First-principles data

ordered Hf0.5Zr0.5SnS4 [Pm, monoclinic] by PBE+D3(BJ) => a-axis lattice constant 8.553 Å, b-axis lattice constant 3.641 Å, cell parameter along the c axis 8.645 Å, density ρ 4.730 g/cm³, ⟨d_NN⟩ 2.543 Å, lattice angle β of the conventional cell 95.12 degrees
cubic K2AgSbCl6 by DFT (PBEsol) => a-axis lattice constant 10.46 Å, density ρ 3.017 g/cm³, ⟨d_NN⟩ 2.830 Å, minimum distance from K to its nearest neighbors 3.700 Å, maximum first-shell K–neighbour separation r_max 3.700 Å
Fe7Co5Ni2 [P2/m, monoclinic] by DFT (PBEsol) => a-axis lattice constant 6.168 Å, b-axis lattice constant 2.786 Å, cell parameter along the c axis 9.084 Å, density ρ 8.691 g/cm³, ⟨d_NN⟩ 2.407 Å, lattice angle β of the conventional cell 100.6 degrees
2H-Si0.5Ge0.5, -1.6% biaxial strain in the (0001) plane by DFT (PBEsol) => a-axis lattice constant 3.838 Å, cell parameter along the c axis 6.473 Å, density ρ 4.051 g/cm³, ⟨d_NN⟩ 2.367 Å, minimum distance from Ge to its nearest neighbors 2.367 Å, maximum first-shell Ge–neighbour separation r_max 2.403 Å
SrCoOS [Pmmm, orthorhombic], at 6 GPa by DFT (PBE) => a-axis lattice constant 3.906 Å, b-axis lattice constant 3.963 Å, cell parameter along the c axis 4.389 Å, density ρ 4.757 g/cm³, ⟨d_NN⟩ 2.221 Å, minimum distance from S to its nearest neighbors 2.195 Å
NbSnS4 [C2/m, monoclinic], +1.6% biaxial strain in the (100) plane by PBE+D3(BJ) => a-axis lattice constant 12.76 Å, b-axis lattice constant 3.569 Å, cell parameter along the c axis 6.549 Å, density ρ 4.400 g/cm³, ⟨d_NN⟩ 2.498 Å, minimum distance from S to its nearest neighbors 2.463 Å
rock-salt germanium monosulfide, at 2 GPa by DFT (PBEsol) => a-axis lattice constant 5.284 Å, density ρ 4.714 g/cm³, ⟨d_NN⟩ 2.642 Å, mean S-site bond distance (CN = 6) 2.642 Å; vs expt.: GeS (amorphous) at ambient pressure: density = 3.31 g/cm³ (freshly precipitated powder)
ZB gallium arsenide by DFT (PBE) => a-axis lattice constant 5.746 Å, density ρ 5.065 g/cm³, ⟨d_NN⟩ 2.488 Å, shortest interatomic distance involving Ga 2.488 Å; vs expt.: a = 5.653 Å (zincblende, table headed low temperature), density = 5.32 g/cm³ (semi-insulating)
ordered Ge0.2Si0.8C [Cm, monoclinic], at 4 GPa by DFT (PBE) => a-axis lattice constant 10.33 Å, b-axis lattice constant 3.115 Å, cell parameter along the c axis 7.629 Å, density ρ 3.810 g/cm³, ⟨d_NN⟩ 1.892 Å, minimum distance from Si to its nearest neighbors 1.876 Å
ordered Ge0.75Si0.25O2 [C2, monoclinic] by DFT (r2SCAN) => a-axis lattice constant 7.046 Å, b-axis lattice constant 7.041 Å, cell parameter along the c axis 7.024 Å, density ρ 3.564 g/cm³, ⟨d_NN⟩ 1.694 Å, lattice angle β of the conventional cell 90.01 degrees
RhCo2Al6 [P4/mmm, tetragonal], at 4 GPa by DFT (PBE) => a-axis lattice constant 4.115 Å, cell parameter along the c axis 8.064 Å, density ρ 4.654 g/cm³, ⟨d_NN⟩ 2.444 Å, mean Rh-site bond distance (CN = 10) 2.547 Å
ordered Ga0.75Al0.25N [P-43m, cubic] by DFT (PBE) => a-axis lattice constant 4.511 Å, density ρ 5.284 g/cm³, ⟨d_NN⟩ 1.931 Å, minimum distance from N to its nearest neighbors 1.908 Å, maximum first-shell N–neighbour separation r_max 1.969 Å
CaCu2O2 [I41/amd], at 15 GPa by DFT (PBE) => a-axis lattice constant 4.946 Å, cell parameter along the c axis 9.576 Å, density ρ 5.648 g/cm³, ⟨d_NN⟩ 1.921 Å, minimum distance from Cu to its nearest neighbors 1.846 Å, maximum first-shell Cu–neighbour separation r_max 1.846 Å
Fe7CoPdNi5 [P4mm, tetragonal] by DFT (PBEsol) => a-axis lattice constant 2.514 Å, cell parameter along the c axis 24.66 Å, density ρ 9.052 g/cm³, ⟨d_NN⟩ 2.477 Å, minimum distance from Co to its nearest neighbors 2.458 Å, maximum first-shell Co–neighbour separation r_max 2.514 Å
MgCd2ZnO4 [Pm] by DFT (PBE) => a-axis lattice constant 5.396 Å, b-axis lattice constant 3.444 Å, cell parameter along the c axis 6.179 Å, density ρ 5.473 g/cm³, ⟨d_NN⟩ 2.046 Å, lattice angle β of the conventional cell 90.05 degrees
ordered Sn0.5Ge0.5SSe, isolated sheet by DFT (PBEsol) => a-axis lattice constant 3.606 Å, b-axis lattice constant 6.258 Å, ⟨d_NN⟩ 2.505 Å, distance between the outermost atomic planes 3.012 Å